Simulation summary

At the transition-state theory on ωB97M-V//r²SCAN+rVV10 level, the reaction HfCl4 → HfCl4* (between the inhibitors) at a full inhibitor layer of aniline (bound by aniline → aniline*; 3.3 per nm²), less one molecule per cell, on amorphous HfO2 with 6.7 × 10¹⁴ F atoms/cm² (surface cell area 1.19 nm², p = 10 Pa) (remark: not checked against measurements; a lower path may exist; from a constrained structure, not a true saddle; one patch of a glass that a learned potential made; the product can fall back, so it assumes a further step that takes 1 s; the slab has a lower form; the top may be a constrained point on the way into the layer; with estimated vibrations) shows a log10 of the net rate per site in s⁻¹, ignoring competing reactions (150 °C) of 4.1, a log10 of the net rate per site in s⁻¹, ignoring competing reactions (250 °C) of 4.0 and a log10 of the net rate per site in s⁻¹, ignoring competing reactions (350 °C) of 2.3.